Calculated properties

Fe4SnAs12 (space group Im-3, no. 204) by DFT-r2SCAN -> density of states at the Fermi level 0.22 per eV per atom
CaIrGe (space group P4/nmm, no. 129) by DFT-r2SCAN -> bulk modulus K 81 GPa
BaZr(AsO4)2 (space group P-3, no. 147) by DFT-r2SCAN -> volume per atom 16 Å3/atom
TaWMo2 (space group Imm2, no. 44) by DFT-r2SCAN -> principal EFG component V_zz at the Ta site 2.53 ×10²¹ V/m², asymmetry parameter of the electric field gradient at Ta 0.06, abs(C_Q) for Ta 194 MHz, highest NQR transition frequency for Ta 41.6 MHz, principal EFG component V_zz at the W site 1.85 ×10²¹ V/m², asymmetry parameter of the electric field gradient at W 0.67
La2MgInN (space group P4/mmm, no. 123) by DFT-r2SCAN -> principal EFG component V_zz at the N site 4.39 ×10²¹ V/m², asymmetry parameter of the electric field gradient at N 0.00, abs(C_Q) for N 2.17 MHz, highest NQR transition frequency for N 1.63 MHz
GaTiVO6 (space group P42nm, no. 102) by r²SCAN shifted to the HSE06 gap -> refractive index in the long-wavelength limit 2.58, optical dielectric constant 6.67, optical constant n at 589 nm 2.81, long-wavelength birefringence 0.111, birefringence (λ = 589 nm) 0.096, lowest photon energy with direct absorption coefficient α_dir ≥ 1 μm⁻¹ 2.88 eV
YWN3 (space group Pmc21, no. 26) by r²SCAN with spin–orbit coupling -> spin-orbit-induced spin splitting in the valence band 0.00 meV, spin-splitting parameter α of the valence band 0.06 eV Å, conduction-band spin splitting 400 meV
Ag3Mg2SbO6 (space group P3112, no. 151) by DFT-HSE06 -> theoretical energy band gap 2.4 eV
PdPtAl2 (space group Fm-3m, no. 225) by DFT-r2SCAN -> R at λ = 450 nm 31 %, R at λ = 550 nm 43 %, R at λ = 633 nm 81 %, R at λ = 650 nm 85 %
SrPt5Ga2 (space group Immm, no. 71) by DFT-r2SCAN -> theoretical energy band gap 0.0 eV
Rb3YSb2O6 (space group P-3m1, no. 164) by DFT-r2SCAN -> principal EFG component V_zz at the O site 7.91 ×10²¹ V/m², asymmetry parameter of the electric field gradient at O 0.11, abs(C_Q) for O 4.90 MHz, highest NQR transition frequency for O 1.47 MHz
tritin tetraoxide (Sn3O4) (space group P21/c, no. 14), 119Sn Mössbauer resonance by r²SCAN+rVV10 -> mean IS (vs. CaSnO3 or SnO2) 1.76 mm/s
Pb2USe4 (space group Pbam, no. 55) by r²SCAN+rVV10 -> average Bader volume of Pb 27.1 Å3, average Bader volume of U 21.0 Å3, average Bader volume of Se 33.7 Å3
Ba8Nb7O24 (space group P3m1) by DFT-r2SCAN -> B 124 GPa
Ti2NbZn6 (space group P6/mmm) by DFT-r2SCAN -> d ln μ/d ln V of the magnetic moment μ 3.40, B 124 GPa
Rh2O3(II)-type indium sesquioxide by DFT-r2SCAN -> electron DOS effective mass 0.18 m_0, N_c at room temperature 1.9e+18 per cm³, ΔE to next CB 3.71 eV, effective hole mass 4.7 m_0, hole density-of-states effective mass 12 m_0, N_v at room temperature 9.9e+20 per cm³